DFT results

When a Zn atom (bonded to 4 O at 1.90 to 2.07 Å) in low-density amorphous structure of InGaZnO$_4$ at 5.53 grams per cubic centimetre (defect-free, melt-quenched sample 6) is calculated with HSE06 on r2SCAN geometries (remark: such values missed their lab check; a learned potential made the glass), the ⁶⁷Zn C_Q is -27.8 MHz.